Calculated properties

When a vacancy of Si next to interstitial H in alpha-quartz SiO2 (P3221) (charge 0, spin 1/2, about C1 symmetry, nucleus: Si with 4 O at 1.60 to 1.61 Å, 4.09 Å from the atom with the most spin) is calculated with DD-PBE0 on HSE06 geometries (remark: the isotropic part lacks core polarization), the isotropic ²⁹Si hyperfine coupling a is -0.24 MHz and the axial ²⁹Si hyperfine coupling b (A∥ = a + 2b) is -0.24 MHz.

We ran scalar-relativistic MP2 on the Mn–Se pair (neutral atoms, isolated) (lowest electronic state found, classical scattering, repulsive part of the potential, vs. center-of-mass energy) (remark: not checked against measurements; less sure, as one determinant describes the pair poorly) and found that its momentum-transfer cross section (at 100 eV) is 3.73 Å², its momentum-transfer cross section (at 300 eV) is 2.33 Å² and its momentum-transfer cross section (at 1000 eV) is 1.22 Å².

We ran r2SCAN+rVV10//rev-vdW-DF2 on Ni(CH2CCH2) adsorbed on Ni-terminated δ-Ni2Si(100) (axes b < a < c) (remark: the same calculation in rev-vdW-DF2 missed its lab check) and found that its formation energy (against Ni(s), CH4(g) and H2(g)) is 3.15 eV.

We ran scalar-relativistic ωB97M-V on an isolated pair of neutral S and Ge atoms (lowest electronic state found, classical scattering by the repulsive part of the potential, by centre-of-mass energy) (remark: not checked against measurements) and found that its momentum-transfer cross section (at 100 eV) is 3.36 Å², its momentum-transfer cross section (at 300 eV) is 1.95 Å², its momentum-transfer cross section (at 1000 eV) is 1.01 Å² and its momentum-transfer cross section (at 3000 eV) is 0.476 Å².

We ran optB88-vdW//r2SCAN+rVV10 on a full inhibitor layer of 2,2,6,6-tetramethyl-3,5-heptanedione (enol) (bound by Hthd → C11H19O2* + ½ H2) on bare Mo(110) (1.54 nm² cell, 1.3 molecules per nm²) (remark: r2SCAN+rVV10 missed its lab check on layers' densities and losses) and found that its mean reaction energy per molecule is -3.53 eV and its reaction energy of putting back the most weakly held molecule is -3.58 eV.

We ran r2SCAN ΔSCF on an O atom (neighbours Ga at 1.87 Å (which has 4 O), Ga at 1.89 Å (5 O), In at 2.02 Å (5 O)) in amorphous In-Ga oxide (In:Ga = 1:1) (defect-free, quenched sample 3) (remark: not checked against measurements; a learned potential made the glass) and found that its core-level O 1s binding-energy shift (relative to its element's mean in the defect-free film) is 0.07 eV.

When the bcc W(110) / one sheet of 2H-MoS2 / bcc W(110) junction (listed from the bottom up, matched at 6:5:6 surface cells, strained by up to 1.2%, each crystal's close-packed rows turned from the last one's by 19° then 19°, taking the sheet's zigzag rows) is calculated with vdW-DF-cx (remark: the same calculation in r2SCAN missed its lab check; an idealized interface), the work of adhesion (between the 2H-MoS2 and the upper W) is 1.96 J/m².

When the reaction [C5H7O2]* + Hf(NEtMe)4 → NEtMe* + [C5H7O2]Hf(NEtMe)3 (Hf(NEtMe)4 = tetrakis(ethylmethylamido)hafnium) at a full inhibitor layer of acetylacetone (enol) (bound by Hacac + NH2* → C5H7O2* + NH3; 3.4 per nm²) on a-Si3N4 with 4.3 NH2/nm² and 4.3 NH/nm² (at a gas pressure of 10 Pa, in a 1.16 nm² simulation cell) is calculated with transition-state theory on r2SCAN+rVV10 (remark: not checked against measurements; from a constrained structure, not a true saddle; its edge-sharing tetrahedra may be unusually reactive; one patch of a glass that a learned potential made; other bonds change too; the slab has a lower form; with estimated vibrations), the Arrhenius activation energy of the reaction from the adsorbed state (250 °C) is 5.93 eV, the log10 of the prefactor of the reaction from the adsorbed state in s⁻¹ (250 °C) is 13.1, the log10 of the rate constant of the reaction from the adsorbed state in s⁻¹ (250 °C) is -44.0 and the log10 of the reaction probability per collision (250 °C) is -57.6.

When Pt_6/CH3–Si(111) (one CH3 on each top-layer Si atom) (most stable cluster geometry obtained, surface reaction not included) is calculated with r2SCAN+rVV10 (remark: this method missed its lab check; a larger cell may hold a lower, longer shape; rests on an intact structure that is metastable against reacting with the surface), the energy per atom relative to the bulk metal is 2.54 eV, the binding energy per atom against free atoms (positive if bound) is 3.57 eV, the energy to split into adsorbed clusters of 4 and 2 atoms is 3.59 eV and the energy to split into adsorbed clusters of 3 and 3 atoms is 1.50 eV.

We ran transition-state theory on rev-vdW-DF2//r2SCAN+rVV10 on HfCl4 adsorbed on a full inhibitor layer of aniline (bound by aniline + OH* → C6H6N* + H2O; 2.3 per nm²) on hydroxylated m-ZrO2(-111), bridging OH coverage 4.5 nm⁻² (at a gas pressure of 10 Pa, in a 1.33 nm² simulation cell) (remark: not checked against measurements; with estimated vibrations) and found that its log10 of the equilibrium fractional coverage by the intact molecule, ignoring reactions (250 °C) is -2.4.

When HCN on Ir(211) is calculated with optB88-vdW//rev-vdW-DF2 (remark: the same calculation in rev-vdW-DF2 missed its lab check on binding energies), the harmonic free energy of adsorption at 10 Pa (200 °C) is -0.73 eV, the harmonic free energy of adsorption at 10 Pa (300 °C) is -0.48 eV and the harmonic free energy of adsorption at 10 Pa (400 °C) is -0.24 eV.

When tricarbonyl(trimethylenemethane)ruthenium adsorbed on a full inhibitor layer of acetylacetone (enol) (bound by Hacac → C5H7O2* + ½ H2; 2.7 per nm²), less one molecule per cell, on bare Cu(111) (1.48 nm² cell) is calculated with r2SCAN+rVV10 (remark: not checked against measurements; the inhibitors move aside, over an unknown barrier), the molecular adsorption energy (negative if bound) is -1.08 eV.

When the sulfur-nitrogen pair (S_O–N_O) in wurtzite zinc(II) oxide (charge -1, atom: N with 4 Zn at 1.90 to 1.91 Å, part of the defect) is calculated with PBEsol ΔSCF on r2SCAN geometries (remark: such values missed their lab check), the core-level N 1s binding-energy shift (relative to N on O's site at charge -1) is 0.00 eV.

We ran PBEsol on the (213) twin boundary in θ-CuAl2 (remark: not checked against measurements; sensitive to the k-points; may depend on the cell's size) and found that its grain boundary energy is 0.366 J/m².

When RuAl (CsCl prototype), Σ3 (112)[1-10] symmetric tilt grain boundary, Mg on Al site (A = 0.87 nm² per solute) is calculated with RPBE (remark: not checked against measurements), the Rice-Wang change in the work of separation per solute atom (negative if embrittling) (solute at its most stable site on either fracture surface) is -0.64 eV.

We ran PBE0-D3(BJ) on gaseous Ru(EtCp)Me(CO)2 and found that its dipole moment is 3.74 D, its HOMO energy is -6.58 eV, its calculated HOMO-LUMO gap is 5.96 eV, its zero-point energy is 513.9 kJ/mol, its standard entropy at 298 K is 490 J/(mol K) and its harmonic wavenumber of the strongest infrared band is 2064 cm-1.